PtMoHf₂ [P4/mmm], vanadium replacing Hf, site fraction 1/16
functional: r2SCAN
lattice parameter a: 3.322 Å
lattice constant c: 6.456 Å
mean distance between the dopant and its 14 nearest neighbours: 3.003 Å
relative change in mean atomic volume: -1.141 %

Al₆P₃AsSb₂ [P3m1], point defect Sb_{As}×, 48-atom simulation cell, with respect to the elemental phases
functional: r2SCAN
energy of formation: 1.00 eV

stannite-type CdCu₂SiTe₄
functional: LAK
computed largest gap near E_F: 0.883 eV
computed energy separation between the highest filled and lowest empty states: 0.883 eV

RbBr [R3m]
functional: GW (G0W0 from PBE)
computed bandgap energy: 6.49 eV
observed: RbBr (rock salt, Fm-3m): band gap 7.2 eV (mostly low-temperature values)

(110)-oriented BiAuO₂ surface [P2₁/m], 9.2 Å thin film
functional: HISS
computed bandgap energy: 2.71 eV

Sr2CrN3 [P-1]
functional: r2SCAN+rVV10
computed bandgap energy: 0.90 eV

1T-silicon ditelluride
functional: r2SCAN+D3(BJ)
remark: doubtful
density of states N(E) averaged over approximately E_F ± 0.4 eV: 0.347 states/eV per atom

Al₃Ga₂InAs₆ [Pmm2], point defect V_{As}× (next to 2 Ga and 2 In), 24 atoms per supercell
functional: HSE06
computed largest gap near E_F: 0.847 eV
computed energy separation between the highest filled and lowest empty states: 0.000 eV